Within PBEsol, Ba4AsBr5 (Immm) (remark: doubtful) is found to have a hole effective mass (harmonic mean over directions) of 2.274 m_0. Within r2SCAN, Ge3C5 (Cm) is found to have a hole effective mass (harmonic mean over directions) of 0.427 m_0. Within PBEsol, tetragonal ZnMgGeSiAs$_4$ (I-4, no. 82) is found to have a hole effective mass (harmonic mean over directions) of 0.156 m_0, a shear modulus (VRH average) of 31.98 GPa, a Young's modulus (Voigt–Reuss–Hill average) of 82.45 GPa, an elastic stiffness coefficient c$_{11}$ of 95.60 GPa, an elastic stiffness coefficient c$_{12}$ of 49.13 GPa and an elastic stiffness coefficient c$_{13}$ of 51.73 GPa. Within r2SCAN+D3(BJ), rhombohedral Ga$_2$MgTe$_4$ (R-3m, no. 166) is found to have a hole effective mass (harmonic mean over directions) of 0.968 m_0.